formula & case & theory & remark & thermochemical threshold energy at 0 K [eV] \\
\hline
gas-phase dissociative ionization e⁻ + dmamp → (CH3)2NCH2C(O)CH3⁺ + CH3 + 2 e⁻ & parent molecule: 1-dimethylamino-2-methyl-2-propoxyl radical & r²SCAN-D4//ωB97X-D3(BJ) & not checked against measurements & 7.59 \\
electron-induced dipolar dissociation of gaseous SiF$_{2}$Br into F⁻ and SiFBr⁺ & - & ωB97M-V//ωB97X-D3(BJ) & not checked against measurements & 10.97 \\
the gas-phase dissociative ionization e⁻ + 1-C6H12 → nPr + allyl⁺ + 2 e⁻ & parent molecule: 1-hexene, allyl: allyl radical & r²SCAN-D4//ωB97X-D3(BJ) & - & 10.97 \\
electron-induced dipolar dissociation of gaseous GaHI$_{2}$ into I⁻ and GaHI⁺ & - & PBE0-D3(BJ)//ωB97X-D3(BJ) & not checked against measurements & 7.28 \\
the gas-phase dissociative ionization e⁻ + CrBr → Cr + Br⁺ + 2 e⁻ & - & PBE0-D3(BJ)//ωB97X-D3(BJ) & not checked against measurements; includes a large, rough spin-orbit shift & 14.96 \\
gas-phase dissociative ionization e⁻ + Mg(OEt) → Mg⁺ + OEt + 2 e⁻ & - & B2GP-PLYP-D3(BJ)//ωB97X-D3(BJ) & not checked against measurements; a structure keeps a stray imaginary mode & 10.08 \\
electron-induced dipolar dissociation of gaseous AlFI into I⁻ and AlF⁺ & - & CCSD(T)//ωB97X-D3(BJ) & not checked against measurements & 8.10 \\
gas-phase ion-pair formation e⁻ + IrCp(CO)2 → IrCp(CO)⁻ + CO⁺ + e⁻ & - & r²SCAN-D4//ωB97X-D3(BJ) & not checked against measurements & 15.35 \\
the gas-phase ion-pair formation e⁻ + Htriaz → CH3CHNNNHCH(CH3)2⁺ + CH3⁻ + e⁻ & parent molecule: 1,3-diisopropyltriazene & PBE0-D3(BJ)//ωB97X-D3(BJ) & not checked against measurements & 9.17 \\
gas-phase dissociative electron attachment e⁻ + TeMeCl → TeMe + Cl⁻ & - & r²SCAN-D4//ωB97X-D3(BJ) & not checked against measurements & -0.94 \\
gas-phase dissociative ionization e⁻ + i-C4H10 → iPr⁺ + CH3 + 2 e⁻ & parent molecule: isobutane & CCSD(T)//ωB97X-D3(BJ) & - & 11.12 \\
electron-impact cracking of TaCl$_{3}$(OH) gas to TaCl$_{3}$⁺ + OH + 2e⁻ & - & CCSD(T)//ωB97X-D3(BJ) & not checked against measurements & 12.42 \\
gas-phase electron-impact dissociative ionization GeH$_{3}$(NH$_{2}$) + e⁻ → H⁺ + GeH$_{2}$(NH$_{2}$) + 2e⁻ & - & r²SCAN-D4//ωB97X-D3(BJ) & not checked against measurements & 16.88 \\
the gas-phase ion-pair formation e⁻ + As(O)H2 → As(O)H⁺ (rearranged) + H⁻ + e⁻ & - & ωB97M-V//ωB97X-D3(BJ) & not checked against measurements & 8.92 \\
the gas-phase dissociative electron attachment e⁻ + AlCl3(NMe3) → AlCl3⁻ + NMe3 & - & PBE0-D3(BJ)//ωB97X-D3(BJ) & not checked against measurements & 0.42 \\
gas-phase ion-pair formation e⁻ + TiCl3(OtBu) → TiCl3⁻ + OtBu⁺ (rearranged) + e⁻ & - & ωB97M-V//ωB97X-D3(BJ) & not checked against measurements & 7.68 \\
electron-impact cracking of TaCl$_{3}$I gas to TaCl$_{2}$I⁺ + Cl + 2e⁻ & - & ωB97M-V//ωB97X-D3(BJ) & not checked against measurements & 11.85 \\
gas-phase dissociative electron attachment e⁻ + ZrCpMe3 → ZrMe3 + Cp⁻ & - & r²SCAN-D4//ωB97X-D3(BJ) & not checked against measurements & 2.51 \\
dissociative electron attachment to gas-phase IrOF yielding IrO⁻ + F & - & ωB97M-V//ωB97X-D3(BJ) & not checked against measurements & 3.24 \\
gas-phase ion-pair formation e⁻ + CrO2HEt → CrO2Et⁺ + H⁻ + e⁻ & - & CCSD(T)//ωB97X-D3(BJ) & not checked against measurements; some of this molecule's thresholds have a large triples correction & 10.49 \\
the gas-phase ion-pair formation e⁻ + CrI → Cr⁺ + I⁻ + e⁻ & - & PBE0-D3(BJ)//ωB97X-D3(BJ) & not checked against measurements & 6.70 \\
the gas-phase ion-pair formation e⁻ + Mo(O)Et → MoO⁻ + C2H5⁺ + e⁻ & - & r²SCAN-D4//ωB97X-D3(BJ) & not checked against measurements; a ground state's spin is unsure & 9.97 \\
electron-impact cracking of HfF(NH$_{2}$) gas to Hf(NH$_{2}$)⁺ + F + 2e⁻ & - & ωB97M-V//ωB97X-D3(BJ) & not checked against measurements; the spin-orbit correction may lower a closed shell slightly too much; spin-contaminated & 13.09 \\
gas-phase dissociative electron attachment e⁻ + AsH2(OtBu) → AsH(OtBu) + H⁻ & - & ωB97M-V//ωB97X-D3(BJ) & not checked against measurements & 2.12 \\